Calculated properties

According to BEEF-vdW, BaCeN$_{2}$ (P4/nmm, no. 129) has an E$_{f}$ of -1.03 eV atom⁻¹.

According to VASP (PBEsol), ZnTe:Li (N_Li = 10^19.7 cm⁻³, T$_{growth}$ = 1000 °C, anion share = 0.9) has a log10 of the hole concentration in cm⁻³ of 19.75, an acceptor depth of 0.0447 eV, a log10 of the number of compensating elementary charges per cm³ of 17.54, a base-10 logarithm of the equilibrium solubility in cm⁻³ of 21.11 and a supersaturation expressed as a chemical potential difference of -0.411 eV.

According to DFT-PBE, PtTl$_{2}$ (I4/mcm, no. 140) has an E$_{f}$ of -0.05 eV atom⁻¹.

At the DFT-PBE level, NbN/HfO$_{2}$ (2.5 nm)/SiO$_{2}$ (0.4 nm) with 3 N in the oxygen plane and 4 Ir in the contact plane shows a W$_{sep}$ of 5.45 J/m².

At the DFT (LDA) level, Mg5Ni3Si4 (Pm) shows a volumetric mass density of 3.86 g/cm^3 and a N(E$_{F}$) of 0.38 per eV per atom.

At the the learned potential PET-MAD level, CaLa$_{2}$S$_{3}$F$_{2}$ (P4/nmm, no. 129) shows an E(lowest other structure found) − E(crystal) from an ML potential at its own optimized geometries of 10 meV/atom.

According to r²SCAN+rVV10, Ca(OH)I (Pnma, no. 62) has a volumetric mass density of 3.47 g/cm^3, an E$_{hull}$ (compound itself excluded from the hull) of 19 meV/atom and an atomisation energy per atom of 4.23 eV atom⁻¹.

At the r²SCAN+rVV10 level, BiHgO$_{2}$Cl (P2$_{1}$/m, no. 11) shows a net magnetic moment μ of 0.00 Bohr magnetons per atom.

According to HSE06 defect energies with PBEsol corrections in mass action, the 4H polytype of SiC containing 10^17.9 B dopant atoms/cm³ after growth at 1800 °C with anion share 0.9 has a log10 of the hole concentration in cm⁻³ of 16.78, a log10 of the number of compensating elementary charges per cm³ of 13.22, a base-10 logarithm of the equilibrium solubility in cm⁻³ of 18.76 and a supersaturation expressed as a chemical potential difference of -0.593 eV.

According to vdW-DF-cx, BeGeCl$_{4}$ (P2$_{1}$/m, no. 11) has a volume of 24.3 Å^3/atom.

According to DFT-r2SCAN, Na$_{4}$Lu$_{3}$ScO$_{8}$ (C2, no. 5) has a net magnetic moment μ of 0.00 Bohr magnetons per atom.

At the the study of a defect (r²SCAN, against HSE06's band edges) level, a Be substitutional on Al (BeAl) in Al$_{3}$SiCN$_{3}$ (P3m1, no. 156) shows a ΔH$_{f}$ of the defect at E$_{F}$ = E$_{VBM}$ + E$_{g}$/2 in its most favorable growth limit of 0.34 eV.

According to DFT-HSE06, LiPaO$_{3}$ (R$\bar{3}$m, no. 166) has a calculated lowest direct bandgap of 5.05 eV.

At the DFT-r2SCAN level, Pt$_{3}$Sb (Pm$\bar{3}$m, no. 221) shows a volumetric mass density of 17.59 g/cm^3, an atomisation energy per atom of 4.98 eV atom⁻¹ and a N(E$_{F}$) of 1.13 per eV per atom.

At the r²SCAN+rVV10 level, CsPd$_{3}$Pb$_{5}$ (P6/mmm, no. 191) shows an E$_{f}$ of -0.24 eV atom⁻¹.

At the DFT-r2SCAN level, ThAlGeSi (P$\bar{3}$m1, no. 164) shows a net magnetic moment μ of 0.00 Bohr magnetons per atom.